Calculated properties

bare AlN(10-10), surface Al atom (bonded to 3 N, and to O of the adsorbate; level with the adsorbate-free surface's top heavy atom; Al-N 1.78 to 1.91 Å, Al-adsorbate O 1.82 Å) beside intact adsorbed Mo(CO)6, coverage 1.08 per nm² / PBEsol ΔSCF on r²SCAN+rVV10 geometries (remark: its lab check passed, but had no case like this; a bond of the surface opens) / Al 2p3/2 core-level shift with respect to the substrate line: 0.05 eV